First-principles data

Calculations on the etch step CHF3(g) → CHF2 (on 3 W) + F (on 3 W) (CHF3 breaking its C-F bond) on clean tungsten-terminated WC(0001) surface (0.88 nm^2 surface supercell) with r2SCAN+rVV10 yield a transition-state Bader charge of the reacting C atom of 1.57 e and a transition-state Bader charge of the reacting F atom of -0.69 e.